Calculated properties

C<sub>2</sub>H<sub>5</sub> on Ir(111) at an initial Cp coverage of 1.9 nm⁻², 1.61 nm² surface supercell by r²SCAN+rVV10//rev-vdW-DF2 (remark: the same calculation in rev-vdW-DF2 missed its lab check on clean surfaces; the layer has a lower arrangement that the search missed) → formation energy (against CH4(g) and H2(g)) 0.78 eV
Al(iPr-amd)I adsorbed on Al/Cu-terminated η2-CuAl(001) (axes b < c < a), iPr-amd: N,N'-diisopropylacetamidinate by r²SCAN+rVV10//rev-vdW-DF2 (remark: the same calculation in rev-vdW-DF2 missed its lab check) → formation energy (against Al(s), CH4(g), NH3(g), HI(g) and H2(g)) 3.42 eV
B-precovered Mo(110) (23.2 B per nm²) with adsorbed CH<sub>3</sub>C(CH<sub>2</sub>)(CH<sub>3</sub>)N, 1.12 nm² surface supercell by rev-vdW-DF2 (remark: this method missed its lab check on clean surfaces) → formation energy (against CH4(g), NH3(g) and H2(g)) 1.52 eV, change in adsorption energy from the clean surface (positive if weaker) 0.40 eV
CHCC adsorbed on HfN(100) exposing both Hf and N atoms by optB88-vdW//rev-vdW-DF2 (remark: the same calculation in rev-vdW-DF2 missed its lab check) → formation energy (against CH4(g) and H2(g)) 4.33 eV
fluorine-on-oxygen substitutional defect in amorphous indium-gallium-zinc oxide (In:Ga:Zn molar ratio of 1:3:6), Fermi level at the conduction band edge, reference states ½F<sub>2</sub> and ½O<sub>2</sub>, oxygen site with original nearest neighbors Ga (1.83 Å) and Zn (1.94, 1.94, 2.40 Å) by DD-PBE0 (remark: a learned potential made the glass; not checked against measurements; one site in one model) → formation energy (charge +1) -0.11 eV
Ga_As point defect near the interface of a coherent Al<sub>0.25</sub>Ga<sub>0.75</sub>As epilayer on GaAs(001), 0.9 Å into the GaAs from interface 1, at a site bonded to 4 Ga, Fermi level at the VBM of GaAs, against α-Ga and grey As by hybrid DFT (HSE06) (remark: one site in one model; a hybrid's energy for a metal is a doubtful reference; not checked against measurements) → formation energy (charge -2) 3.78 eV
B on C's site near the interface of SiO2 on the polar faces of 4H-SiC, 1.3 Å into the 4H-SiC from interface 1, the Si face, (0001), of 4H-SiC against SiO2, at a site bonded to 4 Si, Fermi level at the VBM of 4H-SiC, against α-rhombohedral B and graphite by DFT (r2SCAN) (remark: one site in one model; includes a wider rearrangement of the stack; not checked against measurements) → formation energy (charge +1) 3.79 eV
Al(CH3CH(CH2)CH3)3I adsorbed on Al/Cu-terminated θ-CuAl2(101) by rev-vdW-DF2 (remark: this method missed its lab check) → formation energy (against Al(s), CH4(g), HI(g) and H2(g)) 5.20 eV
Ni(CH<sub>3</sub>NC(CH<sub>3</sub>)NCH<sub>2</sub>)(ads) on NiAl(100) with outermost Al layer by r²SCAN+rVV10//rev-vdW-DF2 (remark: the same calculation in rev-vdW-DF2 missed its lab check) → formation energy (against Ni(s), CH4(g), NH3(g) and H2(g)) 2.59 eV
atomic O surface species on the Al-terminated (10-11) face of Ni<sub>2</sub>Al<sub>3</sub> by r²SCAN+rVV10//rev-vdW-DF2 (remark: the same calculation in rev-vdW-DF2 missed its lab check) → formation energy (against H2O(g) and H2(g)) -2.28 eV
atomic H adsorbed on Si-terminated Mo3Si(110) precovered with 11.1 C per nm², 1.35 nm² cell by optB88-vdW//rev-vdW-DF2 (remark: the same calculation in rev-vdW-DF2 missed its lab check on clean surfaces; the surface itself rearranges; the layer rearranges into a lower form than its reference; may include a further rebuilding of the surface) → formation energy (against H2(g)) -0.41 eV, change in adsorption energy from the clean surface (positive if weaker) -0.39 eV
Ge vacancy near the SiO<sub>2</sub>/strained Si<sub>0.5</sub>Ge<sub>0.5</sub>(001) interface (in-plane lattice parameter of Si), d = 9.0 Å into Si<sub>0.5</sub>Ge<sub>0.5</sub>, interface 2, 2 Ge + 2 Si neighbours bonded to the site, E<sub>F</sub> at VBM of Si<sub>0.5</sub>Ge<sub>0.5</sub>, Ge reference by DFT (r2SCAN) (remark: one site in one model; not checked against measurements) → formation energy (charge +1) 3.59 eV, formation energy (charge -4) 5.29 eV
Sb_Si close to the Si<sub>4</sub>O<sub>5</sub>N<sub>2</sub>–Si(001) interface, 1.2 Å into the amorphous Si4O5N2 from interface 2, at a site bonded to 1 N + 3 O, Fermi level at the VBM of Si, against rhombohedral Sb and Si by DFT (r2SCAN) (remark: one site in one model; not checked against measurements) → formation energy (charge -1) 5.67 eV
N adatom on Ru(0001) precovered with 5.9 CH<sub>3</sub> per nm², 1.02 nm² surface supercell by optB88-vdW//rev-vdW-DF2 (remark: the same calculation in rev-vdW-DF2 missed its lab check on clean surfaces) → formation energy (against NH3(g) and H2(g)) -0.30 eV, change in adsorption energy from the clean surface (positive if weaker) 0.08 eV
SiHCl<sub>2</sub>(ads) on TaSi<sub>2</sub>(10-12) with Si termination and a precoverage of 11.8 Si/nm², 1.53 nm² surface supercell by rev-vdW-DF2 (remark: this method missed its lab check on clean surfaces) → formation energy (against HCl(g), SiH4(g) and H2(g)) -2.54 eV
cyclo[C(CH3)CH2CH2CH2CH2] adsorbed on Si-terminated HfSi(210) (axes b < c < a) by optB88-vdW//rev-vdW-DF2 (remark: the same calculation in rev-vdW-DF2 missed its lab check) → formation energy (against CH4(g) and H2(g)) 4.06 eV
an O vacancy near the interface of Al2O3 on As-terminated In0.5Ga0.5As(001), 5.2 Å into the amorphous Al2O3 from interface 2, the lower As-terminated (001) face of In0.5Ga0.5As against Al2O3, at a site bonded to 3 Al, Fermi level at the VBM of In0.5Ga0.5As, against O2 molecules by hybrid DFT (HSE06) (remark: one site in one model; not checked against measurements) → formation energy (charge 0) 6.09 eV
interstitial H near the interface of amorphous Al2O3 on bixbyite In2O3(001), 4.9 Å into the amorphous Al2O3 from interface 2, bonded to 1 O at charge +1, bonded to 2 Al at charge -1, Fermi level at the VBM of bixbyite In2O3, against H2 molecules by DFT (r2SCAN) (remark: one site in one model; its depth differs with its charge; not checked against measurements) → formation energy (charge -1) 3.94 eV
O vacancy near the interface of amorphous Al<sub>2</sub>O<sub>3</sub> on monolayer WSe<sub>2</sub>, a-Al<sub>2</sub>O<sub>3</sub>, distance to interface 2: 3.8 Å, site coordination: 3 Al, E<sub>F</sub> = E<sub>VBM</sub>(ML WSe<sub>2</sub>), reference: O<sub>2</sub> molecule by HISS (remark: one site in one model; not converged with the cell's size; a lower structure may be missing; not checked against measurements) → formation energy (charge +2) 2.39 eV
Zn_Hf near the a-HfO<sub>2</sub>/a-InGa<sub>3</sub>Zn<sub>2</sub>O<sub>8</sub> interface, 2.5 Å from interface 2 into the amorphous HfO<sub>2</sub> layer, 6 O neighbours, Fermi level at the valence-band maximum of amorphous InGa<sub>3</sub>Zn<sub>2</sub>O<sub>8</sub>, elemental references hcp Zn and hcp Hf by hybrid DFT (HSE06) (remark: one site in one model; not converged with the cell's size; a hybrid's energy for a metal is a doubtful reference; not checked against measurements) → formation energy (charge -1) 10.38 eV
interstitial H near the interface of SiO2 on Si(001) (model 2), 1.4 Å into the Si from interface 1, bonded to 2 Si at charge +1, bonded to 1 Si at charge -1, Fermi level at the VBM of Si, against H2 molecules by HISS (remark: one site in one model; includes a wider rearrangement of the stack; not checked against measurements) → formation energy (charge 0) 0.57 eV, formation energy (charge -1) 1.81 eV
self-trapped holes (a peroxide at charge +2) in amorphous In-Zn oxide (In:Zn = 5:1), on atoms within a few Å of an O site at the top of the valence band, originally bonded to Zn at 1.94 Å, In at 2.08 Å, In at 2.11 Å, Zn at 2.18 Å, Fermi level at the conduction band minimum, against the perfect film by HISS (remark: a learned potential made the glass; not checked against measurements, and a related check on crystals missed; one site in one model) → formation energy (charge +2) 1.47 eV
Al(N(CH3)2)2Cp adsorbed on Al-terminated D023-ZrAl3(110) by RPBE//rev-vdW-DF2 (remark: the same calculation in rev-vdW-DF2 missed its lab check) → formation energy (against Al(N(CH3)2)2Cp(g)) -1.10 eV, formation energy (against Al(s), CH4(g), NH3(g) and H2(g)) 9.86 eV
an O vacancy near the interface of amorphous SiO2 on β-Ga2O3(-201), 3.7 Å into the β-Ga2O3 from interface 1, at a site bonded to 3 Ga, Fermi level at the VBM of β-Ga2O3, against O2 molecules by hybrid DFT (HSE06) (remark: one site in one model; not checked against measurements) → formation energy (charge 0) 4.20 eV